DFT results

compound	theory	distance to the nearest Pd atom (at the easiest hop's saddle) [Å]	height above the clean surface's outermost atom (at the easiest hop's saddle) [Å]	Bader charge (at the easiest hop's saddle) [e]	magnitude of its Hirshfeld spin moment (at the easiest hop's saddle) [μB]
V/Pd(100) (single adatom)	DFT (PBEsol)	2.17	1.42	0.96	1.73